Computed values

r²SCAN predicts that SrPdPtIn (R3m) has a mean Bader charge (Sr) of 1.42 e, a mean Bader charge (Pd) of -0.70 e, a mean Bader charge (Pt) of -1.19 e and a mean Bader charge (In) of 0.46 e.
r2SCAN+U predicts that Mg2CrTa2O8 (P-1) has a mean Bader charge (Mg) of 1.76 e, a mean Bader charge (Cr) of 1.57 e, a mean Bader charge (Ta) of 2.97 e and a mean Bader charge (O) of -1.38 e.